Task: estimate the GGA-PBE result for tetragonal Ba₂ZrSnO₆ (space group No. 123).
Answer: mean electron effective mass 0.30 m_e

Q: What does LDA give for hexagonal MoWS₂Se₂ (space group No. 187) (biaxially strained by -0.75% in the (0001) plane)?
A: The mean electron effective mass is 0.46 m_e.

Q: What does GGA-PBE give for Rb2CO3 (space group P63/mcm)?
A: The mean electron effective mass is 0.50 m_e.

Q: What does GGA-PBE give for tetragonal ordered Hf₀.₇₅Zr₀.₂₅O₂ (space group No. 115) (ε_biax = -3% in the (001) plane, all other strains zero)?
A: The mean electron effective mass is 1.08 m_e.

Task: estimate the GGA-PBEsol result for rhombohedral Li₈PbO₆ (octalithium plumbate) (space group No. 148) (at p = 2.5 GPa).
Answer: mean electron effective mass 0.70 m_e

Q: What does r²SCAN+rVV10 give for rhombohedral Sb₂SSeTe (space group No. 160)?
A: The mean electron effective mass is 0.79 m_e.

Q: What does LDA give for AgH4AsO4 (space group P2/m)?
A: The mean electron effective mass is 0.61 m_e.

Task: estimate the GGA-PBEsol result for monoclinic Ga₂AlPAs₂ (space group No. 6) (biaxially strained by -2% in the (001) plane).
Answer: mean electron effective mass 0.17 m_e

Q: What does PBE+D3(BJ) give for monoclinic Lu₂PCl₂Br (space group No. 10)?
A: The mean electron effective mass is 0.85 m_e.

Q: What does GGA-PBE give for rhombohedral SrMgF₄ (strontium magnesium tetrafluoride) (space group No. 166)?
A: The mean electron effective mass is 0.50 m_e.

Task: estimate the rev-vdW-DF2 result for orthorhombic ordered Sn₀.₅Ge₀.₅S (space group No. 26).
Answer: mean electron effective mass 0.31 m_e

Q: What does r²SCAN+D3(BJ) give for monoclinic CuTe₂I (space group No. 14) (+6.75% shear deformation between [001] and [010]) (remark: doubtful)?
A: The mean electron effective mass is 0.79 m_e.

Q: What does GGA-PBE give for hexagonal KCa₄AsO₃ (space group No. 187) (ε_biax = -3% in the (101̄0) plane, all other strains zero)?
A: The mean electron effective mass is 0.41 m_e.

Q: What does GFN1-xTB (tight binding) give for orthorhombic ordered Hf₀.₂₅Ti₀.₇₅O₂ (space group No. 65) (ε_biax = +4.5% in the (010) plane, all other strains zero)?
A: The mean electron effective mass is 1.73 m_e.

Task: estimate the r²SCAN result for B5AlN6 (space group P31m).
Answer: mean electron effective mass 0.44 m_e

Task: estimate the GFN1-xTB (tight binding) result for beta-trisilicon tetranitride (biaxially strained by +1% in the (101̄0) plane).
Answer: mean electron effective mass 1.30 m_e
Experimentally, Si3N4 (amorphous) has an electron mass of 0.5 m_e (film, approximate value).

Q: What does GGA-PBE give for tetragonal NaLaZr₂O₆ (space group No. 121) (biaxially strained by -1.5% in the (001) plane) (remark: doubtful)?
A: The mean electron effective mass is 1.27 m_e.

Q: What does PBE+U give for orthorhombic Pb₂ZrSnO₆ (space group No. 25)?
A: The mean electron effective mass is 0.46 m_e.

Task: estimate the GGA-PBE result for monoclinic In₄Ga₂P₅As (space group No. 6).
Answer: mean electron effective mass 0.04 m_e

Q: What does PW91 give for defect chalcopyrite cadmium gallium telluride (biaxially strained by +2% in the (100) plane)?
A: The mean electron effective mass is 0.11 m_e.

Q: What does GGA-PBEsol give for Al2GaN3 (space group P3m1)?
A: The mean electron effective mass is 0.28 m_e.

Q: What does revPBE+D3(BJ) give for orthorhombic MgCd₃S₂Se₂ (space group No. 38) (ε_biax = +2.4% in the (010) plane, all other strains zero)?
A: The mean electron effective mass is 0.13 m_e.

Q: What does SCAN give for monoclinic Cd₂Sc₂InGaO₈ (space group No. 12) (ε_biax = -3% in the (010) plane, all other strains zero)?
A: The mean electron effective mass is 0.29 m_e.

Task: estimate the GGA-PBEsol result for Sc2Sn2O7 (space group Fd-3m).
Answer: mean electron effective mass 0.39 m_e

Q: What does GGA-PBE give for GeSi2O6 (space group C2) (+2.4% biaxial strain in the (001) plane, other dimensions held)?
A: The mean electron effective mass is 0.55 m_e.

Task: estimate the PBE+D3(BJ) result for monoclinic ordered ZnS₀.₇₅Te₀.₂₅ (space group No. 8).
Answer: mean electron effective mass 0.15 m_e

Task: estimate the rev-vdW-DF2 result for trigonal Al₂BP₃ (space group No. 156) (at the lattice parameters of Ga₂BP₃).
Answer: mean electron effective mass 0.35 m_e

Q: What does LDA give for Sn2GeSiO6 (space group R3)?
A: The mean electron effective mass is 0.85 m_e.

Q: What does LDA give for Ag4ClI3 (space group P3m1) (+2% uniaxial strain along [11-20], other dimensions held)?
A: The mean electron effective mass is 0.20 m_e.

Task: estimate the r²SCAN result for NaLaScNbO6 (space group C2/m) (+2% uniaxial strain along [100]) (remark: doubtful).
Answer: mean electron effective mass 0.90 m_e

Q: What does PW91 give for a sheet of GeSb₂SeTe₃ (biaxially strained in plane by -2.4%)?
A: The mean electron effective mass is 0.24 m_e.

Task: estimate the r²SCAN result for rhombohedral LaYAlGaO₆ (space group No. 146) (biaxially strained by +3% in the (0001) plane).
Answer: mean electron effective mass 0.56 m_e